| formula | symmetry | functional | remark | result |
|---|---|---|---|---|
| PdPt₂Au | No. 166 | r2SCAN meta-GGA | - | interband part of Im ε(ω) at a photon energy of 3 eV 10; interband part of Im ε(ω) at a photon energy of 5 eV 4.8 |
| Ca₂NpMoO₆ | No. 14 | HSE06 hybrid DFT | - | computed band-gap energy 1.63 eV |
| SrPt(SO₄)₂ | No. 12 | r2SCAN meta-GGA | elastically unstable | density 4.54 g cm⁻³ |
| Sc₂Co₃Zn | No. 194 | r2SCAN meta-GGA | - | real part of the dielectric function at 633 nm -5.4; imaginary dielectric function ε2(633 nm) 25 |
| Ca₃PtAl₃Si₂ | No. 189 | r2SCAN meta-GGA | - | average interband ε₂ between 800 and 2500 nm 14 |
| MgZn4(Se2O4)(Se2O5)2(SeO3)2 | P1 | r2SCAN meta-GGA | - | Vzz at the Mg nucleus -1.84 ×10²¹ V/m²; Mg-site field-gradient asymmetry parameter 0.66; unsigned quadrupole coupling constant (QCC) of Mg 8.86 MHz; highest NQR transition frequency for Mg 2.48 MHz |
| RhPt₃Al₄ | No. 146 | r2SCAN meta-GGA | - | Vzz at the Rh nucleus 3.13 ×10²¹ V/m²; Rh-site field-gradient asymmetry parameter 0.00 |
| WNi₄Pt | No. 216 | r2SCAN meta-GGA | - | Curie temperature 83 K; mean-field ordering temperature 127 K; TCW 127 K; spin-wave bandwidth 328 meV |
| Au₃Ga | No. 44 | r2SCAN meta-GGA | - | real part of the dielectric function at 633 nm -15; imaginary dielectric function ε2(633 nm) 13 |
| Sm₂Al₃Ge₄ | No. 64 | r2SCAN meta-GGA | - | worst-axis resistivity scaling figure of merit ρ0 × λ 61.5 ×10⁻¹⁶ Ω m² |
| AuSn₃Te₄ | No. 160 | r²SCAN+rVV10 | - | enthalpy of formation -0.19 eV atom⁻¹ |
| BaLa₂NiO₅ | No. 71 | r²SCAN+U | - | C11 232 GPa; C12 60.6 GPa; C13 95.1 GPa; C22 215 GPa; C23 65.2 GPa; C33 211 GPa |